Simulation summary

Formula & Space group & Case & Functional & Remark & Result \\
\hline
CuBiO3 & R-3c & - & PBE & doubtful & density of states within about 0.2 eV of the Fermi energy 0.444 states/eV per atom \\
Co3Ir & P-6m2 & -1% biaxial strain in the (0001) plane & revTPSS & - & density of states within about 0.2 eV of the Fermi energy 1.068 states/eV per atom; average electron speed at the Fermi level 2.963 10⁵ m/s; DOS spin polarization near EF -18.50 %; highest spin moment of any atom 1.706 Bohr magnetons \\
NbVN2 & P63/mmc & on the lattice of VMoN2 & AM05 & - & density of states within about 0.2 eV of the Fermi energy 0.284 states/eV per atom \\
VSnSe4 & P3m1 & on the lattice of VSnS4 & LDA & - & density of states within about 0.2 eV of the Fermi energy 0.423 states/eV per atom; DOS spin polarization near EF 15.26 %; highest spin moment of any atom 0.836 Bohr magnetons \\
NbHf9 & P-6m2 & at 10 GPa & LDA & - & density of states within about 0.2 eV of the Fermi energy 0.956 states/eV per atom \\
ordered PdGe0.5Si0.5 & Pmc21 & -1.5% biaxial strain in the (001) plane & PBEsol & - & density of states within about 0.2 eV of the Fermi energy 0.241 states/eV per atom; strain energy 4.826 meV per atom; direction-averaged in-plane stress σip (positive for tension) -3.027 GPa \\
Cu5Co & P-3m1 & - & PBEsol & - & density of states within about 0.2 eV of the Fermi energy 0.528 states/eV per atom; DOS spin polarization near EF -39.90 %; highest spin moment of any atom 1.558 Bohr magnetons \\
SnSi2CGe2 & P3m1 & - & LAK & doubtful: the cell's symmetry or starting geometry may have kept it from a lower structure & density of states within about 0.2 eV of the Fermi energy 0.244 states/eV per atom \\